compound; symmetry; functional; formation energy from the elements [eV/atom]; experiment
Co4Fe2AlGe; P4/nmm; GGA-PBE; -0.3; -
SiO2 (silica); C2, #5; PBE+D3; -2.7; SiO2 (low quartz, P3121): formation enthalpy = -910.86 kJ/mol, or -3.1468 eV/atom (298.15 K, fluorine combustion calorimetry)
TlNaPb2I6; P4/mmm, #123; PET-MAD-S 1.6 (machine-learned potential); -0.9; -
CdMg4S5; R3m, #160; PW91; -1.4; -
V4Ni4GaSi3; P-43m, #215; GGA-PBE; -0.3; -
BaPbZr2O6; Amm2; GGA-PBEsol; -3.0; -
KOsCa2O6; Fm-3m, #225; MACE-MPA-0 (machine-learned potential); -1.7; -
AuAg2Ga2; Aea2, #41; GGA-PBEsol; 0.0; -